Calculated properties

r²SCAN gives Zr3IrPt2Zn3 [P-62m] (remark: metallic, and in good metals electrons carry most of the heat) a B/G ratio of 4.15, a P-wave velocity VP of 4.03 km/s, a transverse sound velocity of 1.72 km/s, an average speed of sound of 1.94 km/s, a θD of 224 K and a theoretical minimum κL of 0.62 W/m-K.